First-principles data

SiGe (space group Pmm2)
functional: GLLB-SC
theoretical bandgap: 0.9 eV
expt.: Si0.5Ge0.5 (alloy, amorphous): optical gap = 1.45 eV (film, hydrogenated a-Si,Ge:H, about 50 at.% Ge, glow discharge, Tauc plot)

Nb$_2$SC MAX phase, nitrogen at the carbon position, sublattice concentration 1/8
functional: WC
mean density of states in a window of roughly ±0.4 eV centred on E$_F$: 0.469 states/eV per atom

SnNb$_3$S$_8$, 2D sheet
functional: PBEsol
remark: doubtful: the cell and its end members may not have kept one structure
mixing enthalpy ΔH$_{mix}$ with respect to SnS$_2$ and NbS$_2$ in the same 2D structure: 86.51 meV/atom

Si3H, sheet, with F for the outermost H
functional: PBE
theoretical bandgap: 0.9 eV

NbTaN (space group P3m1)
functional: PET-OMAD-S (machine-learned potential)
shear modulus (VRH average): 88.68 GPa
Young's modulus (Voigt–Reuss–Hill average): 237.4 GPa
elastic stiffness c11: 381.6 GPa
elastic stiffness c12: 150.1 GPa
elastic stiffness c13: 188.8 GPa
elastic stiffness c33: 395.7 GPa

In$_2$SeS (space group Pmn2$_1$), (100) facet, slab thickness = 8.1 Å
functional: MACE-MPA-0+D3(BJ) (machine-learned potential)
surface energy: 0.3 J m-2

Ca$_2$BaF$_6$ (space group Immm)
functional: PBE
remark: without LO-TO splitting
highest-frequency Γ mode without LO–TO splitting: 354 1/cm

Sn$_2$SSe$_3$, 2D sheet
functional: LDA
remark: doubtful
electron affinity: 5.6 eV

TaTiVC$_3$ (space group I4mm), (110) facet, slab thickness = 8.6 Å
functional: PBE
remark: doubtful: it includes the strain energy of another functional's geometry
surface energy: 1.4 J m-2

Pb$_2$Al$_2$La (space group P$\bar{3}$m1)
functional: PBE
remark: without LO-TO splitting
highest-frequency Γ mode without LO–TO splitting: 237 1/cm

AlGa$_3$As$_3$Sb (space group Cm), (010) facet, slab thickness = 8.2 Å
functional: PBEsol
surface energy: 0.6 J m-2

Zn$_3$Au$_7$Cu$_2$ (space group P$\bar{6}$2m)
functional: PET-OMAD-S (machine-learned potential)
bulk modulus K: 141 GPa

CaGaGeH (space group P3m1), (11-20) surface, 10.4 Å film
functional: PBE
z$_{max}$ − z$_{min}$ of the slab's atomic positions: 10.45 angstrom
shortest interatomic distance: 1.693 angstrom

BN (space group P$\bar{6}$m2), carbon at the nitrogen position (site 1 of 2), sublattice concentration 1/24
functional: rVV10
net μ$_{spin}$ per cell: 1 Bohr magnetons
highest spin magnetic moment among all atomic sites: 0.212 Bohr magnetons

In2Al2Ga4As5N3 (space group Pm)
functional: PBEsol
theoretical bandgap: 0.0 eV

half-Heusler MgLiP (space group F$\bar{4}$3m), selenium at the phosphorus position, sublattice concentration 1/16
functional: r2SCAN
substitutional energy: 0.2 eV

rock salt YSb (space group Fm$\bar{3}$m), (001) facet, slab thickness = 9.2 Å
functional: r2SCAN+rVV10
theoretical bandgap: 0.0 eV

Pb$_2$AlCo$_2$ (space group P$\bar{3}$m1), (10$\bar{1}$0) facet, slab thickness = 6.9 Å
functional: LDA
mean nearest-neighbour (NN) spacing: 2.430 angstrom
z$_{max}$ − z$_{min}$ of the slab's atomic positions: 5.665 angstrom
shortest interatomic distance: 2.288 angstrom

monoclinic Y2O3 (space group C2/m), Cl substituting for O (site 5 of 5), 1 in 18
functional: PBE
a-axis lattice constant: 13.90 angstrom
unit-cell parameter b: 3.599 angstrom
c-axis length: 8.794 angstrom
average of the 6 shortest interatomic distances from the doping site: 2.773 angstrom
relative change in volume per atom: 2.973 %

HoBi (space group Fm-3m)
functional: PBEsol
remark: doubtful
mean density of states in a window of roughly ±0.2 eV centred on E$_F$: 2.719 states/eV per atom
spin polarization ratio near the Fermi energy: -87.09 %

InS, neutral indium vacancy defect in a sheet, 36-atom host supercell
functional: PBEsol
E$_{vac}$ − E$_F$: 6.0 eV

rock-salt InN (space group Fm-3m), Si substituting for N, 1 in 16
functional: PBE
remark: doubtful: the moment doesn't fit the electron count, so bands are partly filled on this k-mesh
net μ$_{spin}$ per cell: 0.777 Bohr magnetons
highest spin magnetic moment among all atomic sites: 0.075 Bohr magnetons

zinc blende AlN, (110) facet, slab thickness = 4.6 Å
functional: r2SCAN
remark: doubtful: it includes the strain energy of another functional's geometry
surface energy: 2.6 J m-2

Al$_4$AsP$_3$ (space group P$\bar{4}$3m)
functional: WC
remark: doubtful: it includes the strain energy of another functional's geometry
excess enthalpy over a mechanical mixture of F$\bar{4}$3m AlAs and F$\bar{4}$3m AlP: 6.838 meV/atom

CaMgSi, (010) film, about 9 Å thick, with Li for the outermost Mg
functional: r2SCAN+rVV10
E$_{vac}$ − E$_F$: 3.5 eV

ZnMgGe$_2$O$_6$ (space group R3), aluminum at the germanium position (site 1 of 2), sublattice concentration 1/8
functional: PBE+D3(BJ)
theoretical largest gap near E$_F$: 3.332 eV
theoretical energy gap between occupied and unoccupied states: 0.000 eV

CaMnO3 (space group Pnma), (100) surface, 10.6 Å film
functional: LAK
remark: not the ground state
highest spin magnetic moment among all atomic sites: 2.851 Bohr magnetons

Au, (111)-oriented film, about 12 Å thick, with silver in place of the outermost gold
functional: PBE
mean density of states in a window of roughly ±0.2 eV centred on E$_F$: 0.288 states/eV per atom

Si$_2$GeN$_4$ (space group P2$_1$/m), oxygen at the nitrogen position (site 2 of 4), sublattice concentration 1/16
functional: PBEsol
theoretical largest gap near E$_F$: 1.917 eV
theoretical energy gap between occupied and unoccupied states: 0.000 eV

SnSi5Ge6 (space group Pm), neutral Ge vacancy (site 1 of 6), 24-atom cell
functional: PBE
mean radial displacement of the defect's first coordination shell (positive outward): -0.174 angstrom
largest host-atom relaxation distance: 0.418 angstrom

VW2Ta3C6 (space group P-6)
functional: PET-OMAD-S (machine-learned potential)
remark: doubtful: the cell and its end members may not have kept one structure
excess enthalpy over a mechanical mixture of P$\bar{6}$ VTaC$_2$ and P$\bar{6}$ WTaC$_2$: -5.930 meV/atom

Si, neutral vacancy, 54-atom host supercell
functional: HSE03
highest spin magnetic moment among all atomic sites: 0.147 Bohr magnetons